| Compound | Symmetry | Case | Functional | Remark | Result |
|---|---|---|---|---|---|
| HfO₂ | Pca2₁ | interstitial oxygen (Oᵢ), charge +1, spin 1/2, about C1 symmetry, nucleus: O with 1 O at 1.32 Å and 2 Hf at 2.14 to 2.19 Å, part of the defect and with the most spin | r2SCAN on HSE06 geometries | this charge is never the stable one; the electron may be partly the host's own; the sign means little, as η is near 1 | ¹⁷O quadrupolar coupling constant C_Q -13.3 MHz |
| a-Al₂O₃ with a surface OH coverage of 7.2 per nm² | - | inhibitor layer of butyl(dimethylamino)dimethylsilane (bound by SiMe2(nBu)(NMe2) + H* → SiC6H15* + C2H7N), 1.11 nm² supercell | r2SCAN+rVV10 | this method missed its lab check on layers' densities and losses; one patch of a glass that a learned potential made; the slab has a lower form | reaction energy per additional molecule on increasing the coverage from 0 to 0.9 nm⁻² -1.36 eV; reaction energy per additional molecule on increasing the coverage from 0.9 to 1.8 nm⁻² -1.31 eV; reaction energy per additional molecule on increasing the coverage from 1.8 to 2.7 nm⁻² -0.94 eV; reaction energy per additional molecule on increasing the coverage from 2.7 to 3.6 nm⁻² -0.20 eV |
| HCOOH* + F* → HCOO* + HF* on Mo(321) | - | - | harmonic transition-state theory on RPBE//rev-vdW-DF2 | - | 200 °C forward rate constant per site at unit coverages, log10(k/s⁻¹) 2.3; 300 °C forward rate constant per site at unit coverages, log10(k/s⁻¹) 4.0; 400 °C forward rate constant per site at unit coverages, log10(k/s⁻¹) 5.3; log10 of the backward rate constant in site⁻¹ s⁻¹ at 300 °C and unit coverages 7.8 |
| pristine Ru(0001) | - | reaction Hf(NO3)4 → HfN4O12* (with its ring open) at a full inhibitor layer of (dimethylamino)trimethylsilane (bound by SiMe3(NMe2) → SiC5H14N* + ½ H2; 1.9 per nm²), 10 Pa gas pressure, 1.57 nm² cell | transition-state theory on optB88-vdW//r2SCAN+rVV10 | not checked against measurements; from a constrained structure, not a true saddle; other bonds change too; the inhibitors move aside, over an unknown barrier; the rate leaves out the wait in a deeper state, so may be far too fast; the top may be a constrained point on the way into the layer; with estimated vibrations | log10 of the reverse rate constant in s⁻¹ at 250 °C -19.7; base-10 logarithm of the reactive sticking coefficient, 250 °C 0.0 |
| isolated system of one neutral manganese atom and one neutral barium atom | - | Φ = V/V_C, with V_C the bare-nucleus Coulomb repulsion, lowest electronic state found | scalar-relativistic r2SCAN | not checked against measurements | screening function φ(1.3 Å) 0.00253; screening function φ(1.4 Å) 0.00173; screening function φ(1.5 Å) 0.00117; screening function φ(1.6 Å) 0.000791; screening function φ(1.8 Å) 0.000331; screening function φ(2 Å) 0.000115 |
| amorphous SiOC (9 at.% C, no H, modeled as Si₄₂C₁₀O₆₄) | - | one HCl molecule, diffusion bottleneck of a single cell, in an Si12C1O11 ring, centered 2.72 Å from the closest atom of the guest-free glass, closest contact d(H–O) = 1.94 Å | transition-state theory on r2SCAN+rVV10 | not checked against measurements; the glass is a bond-switching model; may hold only below about 10^4 Pa; for the intact gas, which may also react with the glass; the top is approximate, as no saddle converged; uncertain by an order of magnitude or more; a real film may be far more permeable | log10 permeability coefficient (mol m⁻¹ s⁻¹ Pa⁻¹) for that cell at 25 °C, dilute gas -13.1 |
| the gas-phase dissociative ionization e⁻ + In(OiPr)3 → In(OiPr)2 + OiPr⁺ (rearranged) + 2 e⁻ | - | - | r2SCAN-D4//ωB97X-D3(BJ) | not checked against measurements | thermochemical threshold E_th(0 K) 8.51 eV |
| a-LaAlO₃ | - | reaction La-O + NH3 → La-NH2 + H-O of one molecule with one La-O bond, lowest value found among bonds of this type | PBE0-D3(BJ) on r2SCAN+rVV10 geometries | barely checked against measurements; a learned potential made the glass; probably about 0.2 eV too low, to judge by coupled cluster on molecules; the search is unsure in glasses with a metal; the attacked bond doesn't fully break | relative TS energy ΔE_TS (w.r.t. the gas-phase reactant and guest-free glass) -0.56 eV |